DFT results

[CCSD(T) at the basis limit] insertion of Al(NH2) into the H3C–SiH3 bond: activation barrier for insertion = 151.88 kJ mol⁻¹, reaction energy ΔE = -95.62 kJ mol⁻¹, singlet–triplet splitting of the attacking species = 251.27 kJ mol⁻¹
[MP2 (PySCF)] insertion of InI into the H3Si–SiH3 bond: activation barrier for insertion = 191.76 kJ mol⁻¹, reaction energy ΔE = 18.18 kJ mol⁻¹, singlet–triplet splitting of the attacking species = 302.70 kJ mol⁻¹
[OrbMol (a learned potential, on PBE0 structures)] the insertion of GaH into ClH2Si-F: activation barrier for insertion = 75.84 kJ mol⁻¹, reaction energy ΔE = -19.51 kJ mol⁻¹
[CCSD(T) at the basis limit] insertion of CCl(SH) into the H3C–GeH3 bond: activation barrier for insertion = 93.56 kJ mol⁻¹, reaction energy ΔE = -250.43 kJ mol⁻¹, singlet–triplet splitting of the attacking species = 101.82 kJ mol⁻¹